Compound, Symmetry, System, Theory, Remark, Result, lab value
Bi2 Ge1 Te4, -, "neutral Ge vacancy (VGe) in a sheet, 28-atom simulation cell, biaxially strained in-plane by +1%, relative to the pure elements", DFT-PBE, doubtful: it includes the strain energy of another functional's geometry, E_f 1.52 eV, -
(110)-oriented Hf1 N2 Ti1 surface, "P4/mmm, No. 123", 6.6 Å thick film, DFT-PBE, -, vacuum work function 2.40 eV, -
(100)-oriented epsilon-Au3In surface, -, 7.1 Å thick film, DFT-PBE, -, vacuum work function 4.65 eV, -
Mo1 Re1 S4, "Pmma, No. 51", "neutral antisite Mo on the Re sublattice (MoRe), supercell of 24 atoms", PBE+D3(BJ), -, mean radial displacement of the defect's first coordination shell (positive outward) 0.009 angstrom; maximum atomic displacement in the host lattice 0.087 angstrom, -
(110)-oriented In1 Sb1 surface, -, 9.2 Å thick film, PET-MAD-S 1.6+D3(BJ) (machine-learned potential), -, specific surface energy 0.57 J/m^2, -
epsilon-Cu3Sn, Pmmn, "(100) surface, 4.3 Å film", DFT-r2SCAN, doubtful: it includes the strain energy of another functional's geometry, specific surface energy 0.97 J/m^2, -
(001)-oriented Ag1 Ca1 surface, "Cmcm, No. 63", 4.6 Å thick film, DFT-PBEsol, -, "near-Fermi-level density of states (DOS, window half-width ≈ 0.2 eV) 0.396 states/eV per atom", -
(001)-oriented rock-salt NbC surface, -, 13.3 Å thick film, DFT-r2SCAN, doubtful: it includes the strain energy of another functional's geometry, specific surface energy 1.44 J/m^2, NbC (Fm-3m): mean surface energy = 2.35 J/m²